TiSi in P63/mmc was studied in PBEsol, where its N(E) within ~0.2 eV of E_F equals 0.577 states/eV per atom and its mean magnitude of the group velocity on the Fermi surface equals 4.893 10⁵ m/s.
Within r2SCAN, CsRbLi₂Se₂ (cesium rubidium lithium selenide) in #99 is found to have a min. optical phonon freq. at Γ (imag. as negative) of 59.43 cm⁻¹, a one-third of the trace of the high-frequency dielectric tensor of 3.896 and a directionally averaged long-wavelength refractive index of 1.974.
Cd₂Zn₃S₂Te₃ in #160 was studied in HSE06 (remark: without LO-TO splitting), where its maximum zone-center phonon frequency (no LO-TO splitting) equals 312 cm⁻¹.
Within PBE0, RbTlSe in R3m (on the lattice of RbTlS) is found to have a calculated band-gap energy of 2.54 eV.